When the initial uptake of MoCl5 after the inhibitor tris(dimethylamino)(methyl)silane (100 Pa; a full layer wherever it stays) on uncovered W(110) vs. NH2/NH-terminated amorphous Si3N4 (4.3 and 4.3 per nm² respectively) (p_precursor = 10 Pa) is calculated with transition-state theory on optB88-vdW//r2SCAN+rVV10 (no better than guessing on published processes) (remark: r2SCAN+rVV10 missed its lab check on sticking probabilities; first steps on ideal surfaces, not a film's selectivity; one patch of a glass that a learned potential made; the slab has a lower form; this approach missed its lab check on selectivity; uptake on Si3N4 may be too high; uptake on W(110) may be too high), the log10[uptake rate on W(110) / uptake rate on Si3N4] at 250 °C is 0.0, the log10[uptake rate on W(110) / uptake rate on Si3N4] at 400 °C is 0.0 and the log10[uptake rate on W(110) / uptake rate on Si3N4] at 550 °C is 0.4.